Computed values

- hydroxylated (-111) surface of monoclinic HfO<sub>2</sub> with 2.3 terminal and 2.3 bridging OH groups per nm², N atom (in C16H40N4Ta; bonded to 2 C and Ta; one of 2 alike) of reacted Ta(NtBu)(NEt2)3 (turned into C16H40N4Ta (with H from the slab, on O)), coverage 0.57 per nm²: PBEsol ΔSCF on r2SCAN+rVV10 geometries (remark: not checked against measurements; other products may be lower) shift in N 1s binding energy relative to N bonded to 2 C and Ta in gaseous TBTDET -0.28 eV
- Si(100)-(2×1), with one OH and one H on each dimer, and every OH on the same side of the row, N atom (in C6H19AlN3; bonded to 2 C and Al; accepting an H bond from O) of reacted Al(NMe2)3 (turned into C6H19AlN3 (with H from the slab, on O)), coverage 0.85 per nm²: HSE06 ΔSCF on r2SCAN+rVV10 geometries (remark: not checked against measurements; the surface is metastable, as it has a lower form; other products may be lower) N 1s XPS chemical shift from N bound to 2 C and one Al in gas-phase Al[N(CH3)2]3 -0.71 eV
- hydroxylated β-Ga<sub>2</sub>O<sub>3</sub>(010) surface with 5.8 terminal and 5.8 bridging OH groups per nm², N atom (in H3N2; bonded to 2 H and N; accepting an H bond from O, donating an H bond to O) of the adsorbed product of the step OH* + N2H4 → NHNH2* + H2O, coverage 0.73 per nm²: r2SCAN ΔSCF on r2SCAN+rVV10 geometries (remark: not checked against measurements; the product may have lower forms) N 1s binding energy shift relative to N bonded to 2 H and N in gas-phase N<sub>2</sub>H<sub>4</sub> -1.25 eV, initial-state contribution to the N 1s core-level shift relative to N bonded to 2 H and N in gas-phase N<sub>2</sub>H<sub>4</sub> 0.47 eV, N 1s final-state shift vs. N with 2 H and one N as nearest neighbors in N<sub>2</sub>H<sub>4</sub> vapor -1.72 eV
- am-SiO<sub>2</sub> with a surface OH concentration of 4.1 per nm², N atom (in C6H18N3Ta; bonded to 2 C and Ta; one of 3 alike) of the adsorbed product of the step O-H* + O-Ta(NMe2)4* → (O)2Ta(NMe2)3* + HNMe2 (earlier: Ta(NMe2)5 binds at O-H and loses NMe2 as HNMe2), coverage 0.69 per nm²: PBEsol ΔSCF on r2SCAN+rVV10 geometries (remark: not checked against measurements; one small patch, and a learned potential made the glass; the surface is metastable, as it has a lower form; the product may have lower forms) N 1s binding energy shift with respect to N bonded to 2 C and Ta in gaseous pentakis(dimethylamido)tantalum, average of 5 such atoms 0.80 eV
- Al<sub>0.25</sub>Ga<sub>0.75</sub>N grown pseudomorphically on GaN(0001), N atom (bonded to 4 Ga at 1.86 to 2.01 Å; 3.2 Å from the defect's centre; 6.1 Å into the GaN from the interface at the N face (000-1) of GaN) at an N vacancy (charge +3; 6.2 Å into the GaN from the interface at the N face (000-1) of GaN) in a stack: PBEsol ΔSCF on HSE06 geometries (remark: atoms' shifts narrowly missed their lab check; one small model of the interface; the alloy is an ordered stand-in) defect-induced shift in the N 1s binding energy of the same atom 1.14 eV, N 1s chemical shift due to initial-state effects, relative to the same atom in the defect-free system 1.27 eV, screening part of the defect-induced N 1s core-level shift (same atom, with vs. without the defect) -0.13 eV